{"formula": "wurtzite GaN", "sg": "P6_3mc, hexagonal", "case": "defect pair of substitutional As on the N site and substitutional As on the N site (AsN–AsN), charge +1, spin 1/2, about Cs symmetry, nucleus: As with 4 Ga at 2.28 to 2.34 Å, part of the defect and with the most spin, mean of 2 alike", "xc": "PBEsol on HSE06 geometries", "⁷⁵As NQCC [MHz]": 124, "Voronoi atomic spin population ρ [electrons]": 0.239}
{"formula": "the reaction IrO* → Ir* + O* on Ir(100)", "xc": "rev-vdW-DF2", "remark": "this method puts whole depositions too far uphill", "ΔE_r (each adsorbed species calculated separately) [eV]": 0.91}
{"formula": "Si-doped Σ19(331)[1-10] symmetric tilt GB of fcc Cu", "case": "one impurity atom per 1.11 nm²", "xc": "RPBE", "remark": "only its sign in r2SCAN was checked against measurements", "Rice-Wang change in work of separation per solute atom, solute at its most stable site on either fracture surface (negative if embrittling) [eV]": -0.10}
{"formula": "cubic O3Y2", "sg": "Ia-3, cubic", "case": "substitutional Fe on the Y site (FeY), charge 0, spin 5/2, on the Y site with 6 O at a mean 2.28 Å, about S6 symmetry, nucleus: Y with 6 O at 2.25 to 2.32 Å, 3.44 Å from the atom with the most spin, mean of 6 alike", "xc": "r2SCAN on HSE06 geometries", "Voronoi atomic spin population ρ [electrons]": 0.002}
{"formula": "aqueous [Ti(H2PO4)2(OH)3(H2O)]⁻", "case": "octahedral, singlet, ligand bound by 2 phosphoryl O, protonated at phosphoryl O ×4; ligand, in any protonation state: phosphate", "xc": "ωB97M-V/SMD//B3LYP-D4 with 12 explicit outer waters", "net intrinsic atomic orbital charge of the outer-sphere water molecules [e]": 0.02}
{"formula": "amorphous In-Ga-Zn oxide (In:Ga:Zn = 1:1:2)", "case": "O atom (bonded to 2 Ga and 2 Zn; 3.91 Å from the defect) at an O vacancy with one H 3.1 Å away (charge -1; as H on metal; the missing O was bonded to 2 Ga and 1 Zn; the metals nearest to the vacant site are In at 1.8 Å, Zn at 2.1 Å, Ga at 2.7 Å, In at 3.0 Å and Ga at 3.1 Å)", "xc": "LAK on r2SCAN geometries", "remark": "such values missed their lab check; a learned potential made the glass; it may ionize in a larger cell; metals trap two of the electrons, and in HSE06 such forms are almost never as stable as charge +1", "¹⁷O QCC (C_Q) [MHz]": -1.44}
{"formula": "AlCV2", "sg": "P6_3/mmc, hexagonal", "case": "Au interstitial defect (Au_i)", "xc": "r²SCAN", "μ(Au) [μ_B]": 0, "defect relaxation volume [Å^3]": 21.0, "d_min(Au-Al) [angstrom]": 2.24, "d_min(Au-V) [angstrom]": 2.74}
{"formula": "amorphous In-Ga-Zn oxide (In:Ga:Zn = 1:2:1)", "case": "O atom (bonded to 2 Ga; 1.75 Å from the defect) at interstitial H (charge -1; as a hydroxyl; nearest metals Zn at 2.3 Å, Ga at 2.6 Å, In at 2.7 Å, In at 2.7 Å and In at 2.8 Å)", "xc": "LAK on r2SCAN geometries", "remark": "such values missed their lab check; a learned potential made the glass; metals trap two of the electrons, and in HSE06 such forms are almost never as stable as charge +1; includes a lasting rearrangement of the glass", "¹⁷O QCC (C_Q) [MHz]": 5.34}
{"formula": "reaction H2* → 2 H* on Al-terminated D023-ZrAl3(110)", "xc": "optB88-vdW//rev-vdW-DF2", "remark": "not checked against measurements", "ΔE_r (each adsorbed species calculated separately) [eV]": -0.48}
{"formula": "atomic H coadsorbed with a pre-existing Si adlayer (9.6 atoms nm⁻²) on Si-terminated tetragonal WSi2(112)", "case": "slab cell with a surface area of 1.24 nm²", "xc": "rev-vdW-DF2", "remark": "the surface itself rearranges", "Bader net charge Q_ads [e]": -0.62, "adsorption-induced work function change [eV]": -0.26, "upper end of the adsorbate's harmonic vibrational spectrum [cm-1]": 2079}
{"formula": "the aqueous cleavage of the Si-O bond of SiF3-OSi(OH)3 (a cluster model of SiO2) by water", "case": "4 further explicit waters, in pure water, associative path", "xc": "ωB97M-V/SMD//B3LYP-D4", "remark": "this method missed its lab check", "free energy of the Si–O bond-breaking transition state TS4 relative to the isolated reactants at 25 °C [kJ mol⁻¹]": 35.1, "product-complex free energy at 25 °C, referenced to the free reactants [kJ mol⁻¹]": 16.8}
{"formula": "Si(001) 2×1 surface with the first layer replaced by Ge, without co-adsorbates", "case": "reaction GeH3* → GeH2* + H* (decomposition of an adsorbed fragment; the group's H moves to a surface Ge atom that is three or more bonds from its site, and its Ge atom bonds to a surface Ge atom that is two bonds from its site) at the two atoms of one dimer (Ge-GeH3 and Ge-H), in-plane supercell area 2.36 nm²", "xc": "HSE06-D3(BJ)//r2SCAN+rVV10", "remark": "r2SCAN+rVV10 missed its lab check on barriers; a state with two lone dangling bonds may have a lower, spin-polarized form", "activation energy [eV]": 0.95, "ΔE‡_rev [eV]": 0.92}
{"formula": "aqueous conversion of [Ag(C2H4NO2)2]⁻ (distorted T-shaped, singlet, ligand bound by 2 amine N and 1 carboxyl O) to [Ag(C2H4NO2)2]⁻ (seesaw, singlet, ligand bound by 2 amine N and 2 carboxyl O)", "case": "ligand, in any protonation state: glycinate", "xc": "r2SCAN-D4/SMD//B3LYP-D4 with no outer waters", "remark": "not checked against measurements", "standard free energy change ΔG° at 25 °C [kJ mol⁻¹]": 1.9}
{"formula": "molybdenum replacing one titanium atom 4.5 Å below the silicon-terminated (021) face of C49-TiSi2", "case": "a < c < b axis convention", "xc": "rev-vdW-DF2", "remark": "this method missed its lab check on pure metals; the real surface would probably be partly covered by its own adatoms", "Mo_Ti defect formation energy with chemical potentials from solid Mo and solid Ti [eV]": 1.04}
{"formula": "neutral aqueous hydrolysis of SnF3–OSn(OH)3 (a cluster mimicking SnO2) at the Sn–O bond", "case": "extra explicit H2O: 3, medium: pure water, reaction: hydrolysis", "xc": "B3LYP-D4/C-PCM", "remark": "this method missed its lab check; the metal has fewer neighbors than in many solids, so may react far more easily than its film; the metal may hold too few waters; ωB97M-V's barriers on metals are below measured ones; forms with a further bridge, which can be much lower, were left out", "Gibbs free energy increase at 25 °C between the two points that define the ωB97M-V barrier [kJ mol⁻¹]": 69.3}
{"formula": "MgCl2 surface with (10-14) orientation", "case": "reaction Mg* + Cl* + CH3COOH(g) → Mg(CH3COO)* + HCl(g) at a top Mg atom (originally bonded to 5 Cl), 1.56 nm² slab cell", "xc": "ωB97M-V//r2SCAN+rVV10", "remark": "not checked against measurements", "ΔE_rxn for the ligand-uptake step [eV]": -0.27}
{"formula": "interstitial O near the interface of orthorhombic Hf0.5Zr0.5O2(100) on amorphous SiO2", "case": "1.3 Å into the amorphous SiO2 from interface 1, bonded to 1 O + 1 Si at charge 0, bonded to 1 Hf + 1 Si at charge -2", "xc": "HSE06", "remark": "one site in one model", "total spin magnetization in charge state 0 [μ_B]": 0.00, "distance from the O atom to its nearest bonded neighbour, O, charge state 0 [angstrom]": 1.419, "IAO atomic charge of O for the defect in charge state 0 [e]": -0.45}
{"formula": "reaction NiCp(NO)* → Ni(Cp)* + NO* on Ni/Si-terminated NiSi(111) precovered with 2.6 H per nm²", "case": "slab cell with a surface area of 1.16 nm²", "xc": "harmonic transition-state theory on optB88-vdW//rev-vdW-DF2", "remark": "the same calculation in rev-vdW-DF2 missed its lab check on clean surfaces' barriers; the layer rearranges into a higher form than its reference, and a lower one may exist; may be too fast, as any rise to the separated fragments isn't counted", "log10(k_f/s⁻¹) at 200 °C": 10.6, "log10(k_f/s⁻¹) at 300 °C": 11.0, "log10(k_f/s⁻¹) at 400 °C": 11.3, "log10 of the reactive sticking probability at 300 °C, assuming no blocking by the layer": 0.0}
{"formula": "oxygen interstitial near the interface between monoclinic HfO2(001) and amorphous SiO2", "case": "depth 5.5 Å in amorphous SiO2 measured from interface 1, 1 O bonds in the +2 charge state, 2 Si bonds in the -2 charge state, E_F at VBM(m-HfO2), chemical potential from isolated O2", "xc": "HSE06", "remark": "one site in one model; its depth differs with its charge; not checked against measurements", "formation energy, charge state +1 [eV]": -0.52}
{"formula": "gaseous SnMe3(dmp)", "case": "name: (3-dimethylaminopropyl)trimethyltin", "xc": "binary-encounter-Bethe (BEB) theory on G0W0 levels//ωB97X-D3(BJ)", "remark": "not checked against measurements", "Maxwellian EII rate coefficient at kT_e = 2 eV [m³/s]": 9.5e-16, "Maxwellian EII rate coefficient at kT_e = 3 eV [m³/s]": 7.3e-15, "Maxwellian EII rate coefficient at kT_e = 5 eV [m³/s]": 4.6e-14, "Maxwellian EII rate coefficient at kT_e = 10 eV [m³/s]": 2.3e-13}
{"formula": "a-Al2O3/a-InGaZnO4 stack", "case": "O atom (bonded to 3 Al at 1.80 to 1.90 Å; 2.8 Å from the defect's centre; 1.0 Å into the amorphous Al2O3 from the interface) at an O vacancy with added F (charge +1; 0.9 Å into the amorphous Al2O3 from the interface) in a stack", "xc": "r2SCAN ΔSCF on HSE06 geometries", "remark": "atoms' shifts narrowly missed their lab check; one small model of the interface; includes a wider rearrangement of the stack; atoms move off their sites", "O 1s binding energy shift relative to the average inside the defect-free amorphous Al2O3 [eV]": 1.08}
{"formula": "aqueous oxidation of the Si-H bond of Si-H at a corner of a ten-atom cage cut from silicon and capped with H, as on a (111) face (a cluster model of silicon) by H2O2 with HF", "case": "3 extra explicit H2O, preassociated etchant at 1 mol/L, concerted oxidation", "xc": "r2SCAN-D4/SMD//B3LYP-D4", "remark": "this method missed its lab check; the change with temperature is unreliable", "base-10 logarithm of the per-bond Eyring rate in s⁻¹ at 80 °C and a pre-associated etchant concentration of 1 mol L⁻¹": -3.9}
{"formula": "bare RuAl(110)", "case": "ordered monolayer of the sulfonic acid C6H6O3S (R-SO3H → RSO3* + ½ H2, R = phenyl), 3.99 molecules per nm², 2 per cell", "xc": "rev-vdW-DF2", "remark": "not checked against measurements; r2SCAN+rVV10's magnetism here may be an artefact", "energy of reaction per attached molecule starting from the unfunctionalised substrate and the gas (negative if downhill) [eV]": -2.00, "area-normalized reaction energy with respect to the uncoated substrate and the vapor (negative values favorable) [eV/nm²]": -8.0, "work function Φ of the uncoated substrate [eV]": 4.94}
{"formula": "the gas-phase dissociation MgH(NEt2)⁻ → Mg(NEt2)⁻ + H", "xc": "ωB97M-V//ωB97X-D3(BJ)", "remark": "not checked against measurements; the ion is at best metastable", "energy of dissociation at 0 K [eV]": 2.00}